the tetragonal Heusler SnRh$_2$Fe (1 0 0) surface (film 6.1 angstroms in thickness) was studied in HSE06 hybrid DFT, where its density of states N(E) averaged over approximately E$_F$ ± 0.2 eV equals 0.377 states/eV per atom, its near-E$_F$ spin polarization equals -7.20 % and its maximum site-projected spin moment equals 3.670 μ_B. The As$_\text{N}$ defect (site 1 of 2) in beta-dichromium nitride (P$\bar{3}$1m) (doped with 16.7% arsenic) was studied in DFT (PBEsol), where its density of states N(E) averaged over approximately E$_F$ ± 0.4 eV equals 0.973 states/eV per atom. Within DFT (PBEsol), BiBaLi (P6$_3$/mmc) is found to have a K$_0$ of 30 GPa. the Ga$_2$Ag$_2$Mg$_2$Ba (10$\bar{1}$1) surface (R$\bar{3}$m) (film 11.6 angstroms in thickness) was studied in r2SCAN+SOC, where its work function φ equals 3.4 eV. Within HSE12, the Zn$_2$Rh$_5$Ti (1 0 0) surface (I4/mmm) (film 9.8 angstroms in thickness) is found to have a calculated band gap E$_g$ of 0.0 eV. Sr4Zn3HgO8 (R-3m) was studied in MACE-MPA-0+D3(BJ) (machine-learned potential), where its Hill-averaged shear modulus G$_H$ equals 12.74 GPa, its modulus of elasticity (Hill average) equals 35.80 GPa, its elastic stiffness coefficient c$_{11}$ equals 81.60 GPa, its elastic stiffness coefficient c$_{12}$ equals 37.04 GPa, its elastic stiffness coefficient c$_{13}$ equals 45.56 GPa and its elastic stiffness coefficient c$_{33}$ equals 184.7 GPa. Within N12, the GaNiPtRh (1 1 0) surface (F$\bar{4}$3m) (film 6.3 angstroms in thickness) is found to have a magnetic moment per atom of 0.3 μB per atom. Within r2SCAN+rVV10, the Cu$_2$NiSi (1 0 0) surface (I$\bar{4}$m2) (film 7.2 angstroms in thickness) is found to have a density of states N(E) averaged over approximately E$_F$ ± 0.2 eV of 0.411 states/eV per atom.